{"formula": "amorphous InGaZnO4 (cooled at 3 K/ps)", "case": "In atom (bonded to 5 O; to 6 O without the defect; 2.52 Å from the defect) at an O vacancy (charge +2; the missing O was bonded to 2 In and 2 Ga; nearest metals Ga at 2.0 Å, Ga at 2.3 Å, In at 2.5 Å, In at 2.5 Å and Ga at 3.0 Å)", "xc": "LAK on r2SCAN geometries", "remark": "such values missed their lab check, which had only other elements; a learned potential made the glass", "quadrupole coupling C_Q of ¹¹⁵In [MHz]": 90}
{"formula": "a-In2O3", "case": "In atom (bonded to 5 O at 2.07 to 2.24 Å), pristine, quenched model 3", "xc": "LAK on r2SCAN geometries", "remark": "such values missed their lab check, which had only other elements; a learned potential made the glass", "quadrupole coupling C_Q of ¹¹⁵In [MHz]": 310}